Q: What does DFT (r2SCAN) give for LaPdGa2Si(100) surface (Imm2) (12.5 Å film)?
A: The surface energy is 1.2 J/m².

Task: estimate the DFT (r2SCAN) result for the (100) surface of Pd4Ge (Cmmm) (4.0 Å film).
Answer: surface energy 1.4 J/m²

Task: estimate the DFT (PBEsol) result for Cu2SnSSe2(110) surface (Cmc2_1) (5.9 Å film).
Answer: surface energy 0.4 J/m²

Q: What does HISS give for the (010) surface of Ni3AgSn2Bi (Cm) (4.2 Å film) (remark: doubtful: it includes the strain energy of another functional's geometry)?
A: The surface energy is 0.9 J/m².

Q: What does HISS give for the (0001) surface of IrZn2Ge (P63/mmc) (16.4 Å film) (remark: doubtful: it includes the strain energy of another functional's geometry)?
A: The surface energy is 1.2 J/m².

Q: What does DFT (r2SCAN) give for the (100) surface of MgNi6In5 (C2/m) (6.5 Å film)?
A: The surface energy is 1.1 J/m².

Q: What does DFT (r2SCAN) give for the (0001) surface of Pt2Te (P63/mmc) (17.4 Å film)?
A: The surface energy is 2.0 J/m².

Task: estimate the SevenNet-0 (machine-learned potential) result for LaGa4Al(110) surface (Cmcm) (4.3 Å film).
Answer: surface energy 0.7 J/m²